Calculated properties

Q: What does vdW-DF-cx give for PdAg3 (Pnnm)?
A: The near-Fermi-level density of states (DOS, window half-width ≈ 0.2 eV) is 0.354 states/eV per atom.

Q: What does SCAN give for Sr$_{2}$TaSnO$_{6}$ (P4/mmm)?
A: The near-Fermi-level density of states (DOS, window half-width ≈ 0.2 eV) is 0.367 states/eV per atom.